tetragonal BaSrCu₂S₂F₂ (P4mm, no. 99) (+2.4% shear strain between [110] and [001]) was studied in DD-r2SCANH, where its computed band-gap energy equals 3.5 eV. monoclinic P₂Se (P2₁/m, no. 11) was studied in rev-vdW-DF2, where its compression modulus equals 31 GPa. HfTaNb (Imma) was studied in DFT (LDA), where its formation energy per atom equals 0.1 eV per atom. Within DFT-r2SCAN, cubic ordered Cd₀.₇₅Zn₀.₂₅Se (P-43m, no. 215) is found to have a computed direct band gap of 1.171 eV. Within DFT-r2SCAN, Nb3RuMo4 (P4/mmm) is found to have a density of electronic states g(E) within roughly 0.2 eV on either side of the Fermi level of 0.911 states/eV per atom. Within DFT-PBEsol, NaRhS2 (R-3m) (remark: doubtful) is found to have an average high-frequency dielectric constant of 11.54, a mean κ_lat (T = 300 K) of 9.157 W/(m·K), a phonon thermal conductivity perpendicular to the c-axis at 300 K of 12.54 W/(m·K), a κL along the c axis at 300 K of 2.400 W/(m·K), a lattice thermal conductivity (κxx + κyy + κzz)/3 at 300 K with one isotope per element of 9.177 W/(m·K) and an isotropically averaged refractive index n(λ → ∞) of 3.397. orthorhombic PtAu₅ (Cmmm, no. 65) was studied in DFT-r2SCAN, where its min. optical phonon freq. at Γ (imag. as negative) equals 69.29 cm⁻¹. trigonal ScTiSnN (P-3m1, no. 164) was studied in HSE12+SOC, where its volume equals 15 Å³/atom. orthorhombic ordered Sn₀.₅Si₀.₁₂₅Ge₀.₃₇₅ (Pmm2, no. 25) was studied in DFT-r2SCAN (remark: without LO-TO splitting), where its highest phonon wavenumber at q = 0 (without LO–TO splitting) equals 345 cm⁻¹. Within v2-sregTM, Nb4S3Se5 (P3m1) (+1.2% uniaxial strain along [1-100]) is found to have a density of electronic states g(E) within roughly 0.4 eV on either side of the Fermi level of 0.724 states/eV per atom. InAl2NP2 (Cm) was studied in DFT (LDA), where its formation energy per atom equals -0.6 eV per atom. tetragonal ThNBr (P4/nmm, no. 129) (-0.5% biaxial strain in the (001) plane) was studied in DFT-r2SCAN, where its strain energy Es equals 0.460 meV per atom and its avg. in-plane stress (+ = tension) equals -0.665 GPa. Within DFT-HSE06, rhombohedral Ti₅Si (R32, no. 155) is found to have a min. optical phonon freq. at Γ (imag. as negative) of 131.7 cm⁻¹. Within DFT-PBEsol, trigonal NaTl₂GaF₆ (P-3m1, no. 164) (remark: doubtful) is found to have a hole effective mass (harmonic mean over directions) of 2.075 m_0. Within DFT-r2SCAN, ZrHfAlC (P-3m1) is found to have a phonon-limited in-plane resistivity ρab at 300 K of 14.02 uOhm cm, a c-axis resistivity due to electron-phonon scattering at 300 K of 61.11 uOhm cm and an average distance an electron travels between collisions at 300 K of 9.871 nm. Within DFT-HSE06, orthorhombic LaAlTa₂O₈ (Imm2, no. 44) is found to have a min. optical phonon freq. at Γ (imag. as negative) of 40.94 cm⁻¹. monoclinic FePtNi₁₀ (C2/m, no. 12) was studied in MACE-MPA-0 (machine-learned potential), where its Hill-averaged shear modulus GH equals 93.16 GPa, its Hill-averaged Young's modulus equals 243.9 GPa, its largest normal-mode wavenumber at the simulation cell's Brillouin-zone center equals 273.5 cm⁻¹, its formation energy referenced to the Cmmm phases of FeNi₅ and PtNi₅ equals 9.406 meV per atom, its Voigt-Reuss-Hill Poisson ratio ν_VRH equals 0.309 and its aggregate compressional wave velocity VP equals 5.773 km s⁻¹. Within DFT-r2SCAN, cubic Ca₄Cu (Pm-3m, no. 221) is found to have an electron-phonon coupling parameter of 0.165 and an average distance an electron travels between collisions at 300 K of 14.97 nm. Within DFT-PBEsol, rhombohedral PbBi₂SnO₆ (R3, no. 146) (remark: without LO-TO splitting) is found to have a highest phonon wavenumber at q = 0 (without LO–TO splitting) of 544 cm⁻¹. monoclinic ZnGaSnBi₃ (C2, no. 5) was studied in DFT-r2SCAN, where its density of electronic states g(E) within roughly 0.4 eV on either side of the Fermi level equals 0.150 states/eV per atom and its largest normal-mode wavenumber at the simulation cell's Brillouin-zone center equals 178.8 cm⁻¹. cubic MgTiIr₂ (Fm-3m, no. 225) was studied in LAK, where its volume equals 15 Å³/atom. monoclinic Ga₃AlNAs₃ (Pm, no. 6) (-0.5% biaxial strain in the (001) plane) was studied in B3LYP, where its strain energy Es equals 0.506 meV per atom and its avg. in-plane stress (+ = tension) equals -0.792 GPa. Within DFT-HSE06, orthorhombic ordered Ga₀.₄Al₀.₆As (Imm2, no. 44) is found to have a computed direct band gap of 2.152 eV. trigonal GeSb₄Se₇ (P-3m1, no. 164) (+1.5% shear strain between [1-100] and [0001]) was studied in r2SCAN+rVV10 (remark: without LO-TO splitting), where its highest phonon wavenumber at q = 0 (without LO–TO splitting) equals 212 cm⁻¹.